Formula, Symmetry, Theory, Result
Eu4AsSe3, I4/mmm, r2SCAN+rVV10, first-neighbor distance r(Eu–As) 2.99 Å; first-neighbor distance r(Eu–Se) 3.03 Å
Fe2AsTe3, Pm, r2SCAN, first-neighbor distance r(Fe–As) 2.39 Å; first-neighbor distance r(Fe–Te) 2.53 Å